Calculated properties

crystal  symmetry  system  method  remark  result
Q³ α-cristobalite SiO2(101) surface (4.9 SiOH nm⁻²)  -  band of the twist of CH2 bonded to C and O (the higher in wavenumber of 2 such; one mode per cell) at the reacting site after the step O-HfCl3* + glycol → O-HfCl2(OCH2CH2OH)* + HCl (earlier: HfCl4 binds at O-H and loses Cl as HCl), supercell cross-section 1.6 nm²  r2SCAN+rVV10  such values missed their lab check in r2SCAN+rVV10; the product may have lower forms  harmonic frequency 1296 cm^-1
monoclinic HfO2  -  niobium substitutional on hafnium adjacent to a silicon substitutional on hafnium (Nb_{Hf}–Si_{Hf}), charge 0, C1 symmetry, local vibrational mode: the 2nd highest of 2, mainly a stretch of O-Si  HSE06 at r2SCAN's lattice  its lab check passed, but had no case like this; may lie within the host's longitudinal optical band  harmonic vibrational frequency 873 cm^-1
Si(100)-(2×1), with one H on each dimer atom  -  band of the symmetric B-Cl stretch of Cl bonded to B (mixed with the Si-B stretch of B bonded to two Cl and Si; motion of the slab's own bonds; the lower in wavenumber of 2 such; one mode per cell) at the reacting site after the step Si-H* + BCl3 → Si-BCl2* + HCl, 1.2 nm² cell  rev-vdW-DF2  the product may have lower forms; less sure, as it couples to atoms that were held  harmonic frequency 431 cm^-1
diamond-cubic Ge  Fd-3m  Bi on Ge's site next to C on Ge's site, at the measured lattice, charge +1, C3v symmetry, local vibrational mode: the 2nd highest of 2  r²SCAN  less sure, as it changed much with one k-point  harmonic vibrational frequency 466 cm^-1; harmonic LVM frequency (defect carbon as ¹³C instead of ¹²C) 448 cm^-1
O/Ru(0001) at θ = 1/4 ML, hcp hollow sites, (2×2)  -  band of the rock of CH3 bonded to Al and Ru (the lower in wavenumber of 2 such; one mode per cell) at the reacting site after the step AlMe3 → AlMe2* + Me*, supercell cross-section 1.0 nm²  r2SCAN+rVV10  such values missed their lab check in r2SCAN+rVV10; the product may have lower forms  harmonic frequency 469 cm^-1; harmonic wavenumber ν̃ of the deuterated analogue (D instead of H) 364 cm^-1
amorphous InGaZnO4 with 6.9 OH per nm²  -  band of the bend of OH bonded to Hf and In (the lower in wavenumber of 2 such; one mode per cell) at the reacting site before the step O-H* + O-HfCl3* → (O)2HfCl2* + HCl (earlier: HfCl4 binds at O-H and loses Cl as HCl), 1.2 nm² cell  rev-vdW-DF2  such values missed their lab check in r2SCAN+rVV10; one small patch, and a learned potential made the glass  harmonic frequency 856 cm^-1
β-Si3N4(0001) with NH2 and NH coverages of 6.0 and 6.0 nm⁻²  -  band of the symmetric N-H stretch of weakly hydrogen-bonded NH2 bonded to Si (one mode per cell) at the reacting site before the step N-HfCl(NH2)2* + NH3 → N-Hf(NH2)3* + HCl (earlier: HfCl4 binds at N-H and loses Cl as HCl, then NH3 replaces the grafted group's Cl with NH2, releasing HCl (twice)), supercell cross-section 1.5 nm²  rev-vdW-DF2  such values missed their lab check in r2SCAN+rVV10  harmonic frequency 3391 cm^-1
bare (110)-oriented Mo  -  band of the symmetric Ru-C stretch of CH2 bonded to C and Ru (one mode per cell) at the reacting site after the step Ru(dmbd)(CO)3 → Ru(dmbd)(CO)2* + CO* (dmbd = 2,3-dimethylbutadiene), supercell cross-section 1.1 nm²  rev-vdW-DF2  such values missed their lab check in r2SCAN+rVV10; the product may have lower forms  harmonic frequency 377 cm^-1
bare (111)-oriented Ir  -  band of the rock of CH3 bonded to C (mixed with the twist of CH2 bonded to C and Ir; twist of CH2 bonded to C and Zn; the highest in wavenumber of 3 such; 2 modes per cell) at the reacting site after the step ZnEt2 → ZnEt* + Et*, supercell cross-section 1.0 nm²  GGA-PBEsol  such values missed their lab check in r2SCAN+rVV10; the product may have lower forms  harmonic freq. (intensity-weighted avg.) 1178 cm^-1
4H-SiC  -  silicon vacancy adjacent to a fluorine interstitial defect (V_{Si}–F_{i}), 4H polytype, charge -2, Cs symmetry, local vibrational mode: the only one, mainly a stretch of C-F  PBEsol at r2SCAN's lattice  may lie within the host's longitudinal optical band  harmonic vibrational frequency 953 cm^-1
wurtzite GaN  -  phosphorus substitutional on nitrogen adjacent to a native nitrogen interstitial (P_{N}–N_{i}), charge +1, C1 symmetry, local vibrational mode: the highest of 6 found about its light atoms  r²SCAN  -  harmonic vibrational frequency 793 cm^-1; ν̃_harm (¹⁴N → ¹⁵N at an N 1.74 Å from the defect P) 783 cm^-1